Calculated properties

[PBEsol] ordered BaS0.5Te0.5 [#160]: lowest zone-centre optic mode frequency (negative when imaginary) = 68.63 1/cm, average lattice thermal conductivity at 300 K = 2.435 W/m-K, κ_L (⊥ c, 300 K) = 2.322 W/m-K, lattice thermal conductivity in the c direction at 300 K = 2.660 W/m-K, mean κ_lat of the monoisotopic crystal at T = 300 K = 2.456 W/m-K
[PET-MAD-S 1.6 (machine-learned potential)] VTaS5 [#2]: volume per atom = 19 Å3/atom
[HSEsol] Hf2N2S [#164], at 2 GPa: computed E_g^dir = 2.899 eV
[r²SCAN] Mg3ZnSeTe3 [Pm] (remark: without LO-TO splitting): ω_max(Γ) = 298 1/cm
[PBEsol] ordered Rb0.5Na0.5InSi [#99]: C33 = 20.04 GPa, C44 = 8.50 GPa, Poisson's ratio ν_H in the Hill approximation = 0.300, longitudinal sound speed in the polycrystalline material = 3.039 km/s, v_t (polycrystal) = 1.623 km/s, Debye temperature Θ_D from the average sound velocity = 178.4 K
[HSE06] ordered Al0.25Sc0.25In0.5N [#139], at 8 GPa: volume per atom = 11 Å3/atom
[SCAN+rVV10] HgAcO6I [#149], -3% biaxial strain in the (0001) plane: volume per atom = 15 Å3/atom
[OFR2] CdNi4Yb [#216]: density of states within about 0.2 eV of the Fermi energy = 1.155 states/eV per atom
[PBEsol] ordered YCl1.5I1.5 [#174]: volume per atom = 30 Å3/atom
[Stillinger-Weber (force field)] ordered Hg0.5Zn0.5Se0.25Te0.75 [#115]: bulk modulus B = 50 GPa
[r2SCAN+D3(BJ)] AlAuSe2O8 [#12] (remark: doubtful: it includes the strain energy of another functional's geometry): E_form = -1.1 eV per atom
[PBEsol] Au3Sr [#166]: C13 = 28.88 GPa, C33 = 67.48 GPa, C44 = 17.35 GPa, direction-averaged Drude plasma frequency = 5.299 eV, free-carrier plasma energy in the ab plane = 6.057 eV, ħω_p,c = 3.296 eV
[PBE0] ZrSSe [#186] (remark: doubtful: it includes the strain energy of another functional's geometry): relative total energy (P3m1 phase taken as zero) = 1.22 meV/atom
[PBEsol] ordered In0.25Ga0.75P0.25Sb0.75 [#156], +2% uniaxial strain along [0001]: strain energy = 3.463 meV/atom, uniaxial stress (+ tensile, − compressive) = 2.029 GPa
[r²SCAN] Ga2Fe2YC [#123], +1.5% biaxial strain in the (001) plane: lattice parameter along the a axis = 3.886 Å, lattice parameter c = 5.446 Å, density = 7.109 g/cm3, average nearest-neighbor distance = 2.240 Å, shortest center-to-vertex distance in the C coordination polyhedron = 1.943 Å, maximum first-shell bond length around carbon = 1.943 Å
[HSE06+D3(BJ)] SnPtSe4 [#12]: computed band gap = 0.4 eV